First-principles data

Q: What does DFT (r2SCAN) give for Pd$_6$PtGa in P4/mmm (remark: metallic, and in good metals electrons carry most of the heat)?
A: The bulk over shear modulus is 4.08, the longitudinal sound speed is 4.48 km/s, the transverse sound speed is 1.93 km/s, the mean sound speed is 2.18 km/s, the Debye temperature is 264 K and the minimum lattice thermal conductivity is 0.77 W/(m K).

Task: estimate the r2SCAN+U result for Cr$_4$OF$_{11}$ in C2.
Answer: bulk over shear modulus 0.99, longitudinal sound speed 5.48 km/s, transverse sound speed 3.60 km/s, mean sound speed 3.94 km/s, Debye temperature 521 K and minimum lattice thermal conductivity 1.4 W/(m K)

Task: estimate the DFT (r2SCAN) result for FePS in Pmn2$_1$ (remark: metallic, and in good metals electrons carry most of the heat).
Answer: bulk over shear modulus 1.15, longitudinal sound speed 8.14 km/s, transverse sound speed 5.17 km/s, mean sound speed 5.68 km/s, Debye temperature 712 K and minimum lattice thermal conductivity 1.8 W/(m K)

Task: estimate the r2SCAN+rVV10 result for Ba(AsF$_6$)$_2$ in P1.
Answer: bulk over shear modulus 2.59, longitudinal sound speed 2.70 km/s, transverse sound speed 1.36 km/s, mean sound speed 1.53 km/s, Debye temperature 188 K and minimum lattice thermal conductivity 0.52 W/(m K)

Q: What does DFT (r2SCAN) give for Hf$_2$Ag$_3$ in P4/nmm (remark: metallic, and in good metals electrons carry most of the heat)?
A: The bulk over shear modulus is 2.51, the longitudinal sound speed is 4.07 km/s, the transverse sound speed is 2.08 km/s, the mean sound speed is 2.33 km/s, the Debye temperature is 261 K and the minimum lattice thermal conductivity is 0.65 W/(m K).

Q: What does DFT (r2SCAN) give for Ni$_5$PdSe$_8$ in F$\bar{4}$3m (remark: metallic, and in good metals electrons carry most of the heat)?
A: The bulk over shear modulus is 3.09, the longitudinal sound speed is 4.43 km/s, the transverse sound speed is 2.11 km/s, the mean sound speed is 2.37 km/s, the Debye temperature is 268 K and the minimum lattice thermal conductivity is 0.70 W/(m K).

Task: estimate the DFT (r2SCAN) result for LaNbPO in P4/nmm (remark: metallic, and in good metals electrons carry most of the heat).
Answer: bulk over shear modulus 2.41, longitudinal sound speed 5.04 km/s, transverse sound speed 2.60 km/s, mean sound speed 2.91 km/s, Debye temperature 325 K and minimum lattice thermal conductivity 0.80 W/(m K)

Task: estimate the DFT (r2SCAN) result for Sc$_4$CoRu$_2$Sn in R$\bar{3}$m (remark: metallic, and in good metals electrons carry most of the heat).
Answer: bulk over shear modulus 2.28, longitudinal sound speed 5.33 km/s, transverse sound speed 2.80 km/s, mean sound speed 3.14 km/s, Debye temperature 359 K and minimum lattice thermal conductivity 0.90 W/(m K)

Task: estimate the DFT (r2SCAN) result for Mg$_5$Rh$_4$Pd in P4/mmm (remark: metallic, and in good metals electrons carry most of the heat).
Answer: bulk over shear modulus 1.95, longitudinal sound speed 5.40 km/s, transverse sound speed 2.98 km/s, mean sound speed 3.32 km/s, Debye temperature 401 K and minimum lattice thermal conductivity 1.0 W/(m K)

Task: estimate the DFT (r2SCAN) result for Li$_4$Ga$_3$Si$_3$O$_{12}$Br sodalite.
Answer: bulk over shear modulus 1.88, longitudinal sound speed 5.66 km/s, transverse sound speed 3.16 km/s, mean sound speed 3.51 km/s, Debye temperature 438 K and minimum lattice thermal conductivity 1.2 W/(m K)

Task: estimate the DFT (r2SCAN) result for CaZnHf$_2$N$_4$ in Cmcm.
Answer: bulk over shear modulus 1.55, longitudinal sound speed 6.08 km/s, transverse sound speed 3.58 km/s, mean sound speed 3.97 km/s, Debye temperature 509 K and minimum lattice thermal conductivity 1.4 W/(m K)

Task: estimate the r2SCAN+U+rVV10 result for MnGa$_2$Br$_8$ in C2/m.
Answer: bulk over shear modulus 1.96, longitudinal sound speed 2.14 km/s, transverse sound speed 1.18 km/s, mean sound speed 1.32 km/s, Debye temperature 125 K and minimum lattice thermal conductivity 0.26 W/(m K)